DFT results

Task: estimate the r²SCAN result for rhombohedral TlScO3 (space group R3c, rhombohedral).
Answer: theoretical lowest direct bandgap 1.65 eV

Task: estimate the HSE result for WMoO2S2 (space group Pmc21).
Answer: theoretical lowest direct bandgap 2.50 eV

Q: What does HSE give for tetragonal ordered CsSn0.5Ge0.5 (space group P-42c, tetragonal)?
A: The theoretical lowest direct bandgap is 1.62 eV.

Q: What does r²SCAN give for tetragonal AgHg2AlTe4 (space group I-4, tetragonal)?
A: The theoretical lowest direct bandgap is 0.46 eV.

Q: What does HSE give for Ga2Ge2S7 (space group Cmc21)?
A: The theoretical lowest direct bandgap is 3.27 eV.

Task: estimate the HSE result for LaAcAl2O6 (space group P4/mmm).
Answer: theoretical lowest direct bandgap 5.24 eV, bandgap calculated with spin–orbit coupling (SOC) 5.10 eV and energy relative to competing phases 8 meV atom⁻¹

Task: estimate the HSE result for tetragonal Ti2Fe4GaAs (space group P4/mmm, tetragonal).
Answer: theoretical lowest direct bandgap 1.71 eV

Task: estimate the r2SCAN+D4 result for rhombohedral Sb2Te2S (space group R-3m, rhombohedral).
Answer: theoretical lowest direct bandgap 0.34 eV

Task: estimate the HSE06+D3 result for tetragonal ZnSi2Te (space group I-42d, tetragonal).
Answer: theoretical lowest direct bandgap 0.62 eV, bandgap calculated with spin–orbit coupling (SOC) 0.21 eV, volumetric mass density 4.37 g/cc and energy relative to competing phases 669 meV atom⁻¹

Q: What does HSE give for tetragonal Li4TeO5 (space group I4/m, tetragonal)?
A: The theoretical lowest direct bandgap is 4.91 eV.

Task: estimate the HSE result for monoclinic PbSnGe2Te4 (space group Cm, monoclinic).
Answer: theoretical lowest direct bandgap 0.84 eV

Q: What does HSE give for orthorhombic ordered LuI0.5Br2.5 (space group F222, orthorhombic)?
A: The theoretical lowest direct bandgap is 4.67 eV.

Q: What does HSE give for orthorhombic Gd2YH3O3 (space group Imm2, orthorhombic)?
A: The theoretical lowest direct bandgap is 4.76 eV and the bandgap calculated with spin–orbit coupling (SOC) is 4.70 eV.

Q: What does HSE give for monoclinic BeScAlTiO6 (space group P2_1/c, monoclinic)?
A: The theoretical lowest direct bandgap is 4.47 eV.

Task: estimate the HSE result for orthorhombic In4P2Te3 (space group Imm2, orthorhombic).
Answer: theoretical lowest direct bandgap 0.45 eV

Task: estimate the HSE result for monoclinic Y7O6F9 (space group P2/c, monoclinic).
Answer: theoretical lowest direct bandgap 6.54 eV